First-principles data

Task: estimate the rev-vdW-DF2//PBE0-D3(BJ) result for the gas-phase reaction PhMe → cyclo[C(CH2)CHCHCHCHCH] + H.
Answer: reaction enthalpy at 298 K 367.2 kJ/mol

Q: What does HSE06 on r2SCAN geometries give for a-SiOC with 9% C and no H, with a single Al interstitial (charge 0, mean over cells' lowest sites) (remark: not checked against measurements; the glass is a bond-switching model)?
A: The solution energy (against a free Al atom) is -2.62 eV.